Calculated properties

Crystal & Method & Work of separation W_sep [J/m^2] & Minimum atom–atom distance between film and substrate [Å] & Interfacial dipole shift [eV] \\
\hline
cubic CdS(100) on an YCuO2(11-20) substrate & r2SCAN+rVV10 & 1.01 & 2.25 & 1.35 \\
TeO2(100) on an In6S7(001) substrate & r2SCAN+rVV10 & 0.289 & 2.20 & -0.922 \\